DFT results

| Crystal | Symmetry | System | Method | Result |
|---|---|---|---|---|
| tetragonal BeB₂F₈ | #130 | - | r²SCAN | net moment 0.0 μB/atom |
| orthorhombic CdCaBaSb₂ | #36 | - | HSE | calculated band gap 0.8 eV |
| tetragonal Be₂ZrSi₂ | #123 | nonmagnetic calculation | r²SCAN | volume 14 Å³/atom |
| trigonal Al₂Pt₂Eu | #164 | - | r²SCAN | volume 21 Å³/atom |